When Mg₆Zr₃Sc₅ (Amm2, orthorhombic) is calculated with PET-MAD-S 1.6 (machine-learned potential) (remark: doubtful: the cell and its end members may not have kept one structure), the mixing enthalpy with respect to I4/mmm Mg₃Zr₄ and I4/mmm Mg₃Sc₄ is -2.747 meV/atom.